Cd8SeS3Te4 in #6 (at 3 gigapascals) was studied in hybrid DFT (HSE06), where its longest distance from S to its first shell of neighbours equals 2.587 Å and its change in volume equals -5.526 %. S in #14 (-1.2% [001] uniaxial strain) was studied in HSE06+D3, where its longest distance from S to its first shell of neighbours equals 2.051 Å and its mean transverse strain equals 0.217 %. Within hybrid DFT (HSE06), SnS in P21/m (+1.5% biaxial strain in the (010) plane) is found to have a longest distance from S to its first shell of neighbours of 3.340 Å and a strain normal to the (010) plane of -0.748 %. Ge4SSe2Te in #10 (at 4.5 gigapascals) was studied in DFT (r2SCAN), where its longest distance from S to its first shell of neighbours equals 2.731 Å and its change in volume equals -6.468 %. PdS2 in #58 (+2.4% (100) biaxial strain) was studied in DFT (r2SCAN), where its longest distance from S to its first shell of neighbours equals 2.023 Å and its strain normal to the (100) plane equals -2.686 %. Within DFT (PBEsol), Cd3MnS3Se in #38 (+2% (001) biaxial strain) is found to have a longest distance from S to its first shell of neighbours of 2.552 Å and a strain normal to the (001) plane of -3.053 %. Within r2SCAN+D3(BJ), W4Se5S3 in #8 (-0.75% [010] uniaxial strain) is found to have a longest distance from S to its first shell of neighbours of 2.407 Å and a mean transverse strain of 0.140 %. Within r2SCAN+D3(BJ), C4N5S3 in #2 (-1% (100) biaxial strain) is found to have a longest distance from S to its first shell of neighbours of 1.726 Å and a strain normal to the (100) plane of 0.959 %. Within HSE06+D3, HfS3 in #11 (-1.5% [100] uniaxial strain) is found to have a longest distance from S to its first shell of neighbours of 2.667 Å and a mean transverse strain of 0.194 %. Within HSE06+D3, C20H8S2 in #14 (at 4 gigapascals) is found to have a longest distance from S to its first shell of neighbours of 1.750 Å and a change in volume of -17.06 %. Within DFT (r2SCAN), Mg2Ge3ZnS6 in #10 (at 3 gigapascals) is found to have a longest distance from S to its first shell of neighbours of 2.628 Å and a change in volume of -3.617 %. dimorphite (As4S3) was studied in HSE06+D3, where its longest distance from S to its first shell of neighbours equals 2.235 Å. Within HSE06+D3, C22H12S4 in #2 (at 2 gigapascals) is found to have a longest distance from S to its first shell of neighbours of 1.737 Å and a change in volume of -11.26 %. Within DFT (PBEsol), Sn5STe4 in #44 (at 4 gigapascals) is found to have a longest distance from S to its first shell of neighbours of 2.818 Å and a change in volume of -7.718 %. C5H4Br2OS2 in #15 (at 4 gigapascals) was studied in r2SCAN+D3(BJ), where its longest distance from S to its first shell of neighbours equals 1.760 Å and its change in volume equals -16.24 %. Lu2S3 in #62 was studied in DFT (r2SCAN), where its longest distance from S to its first shell of neighbours equals 2.806 Å.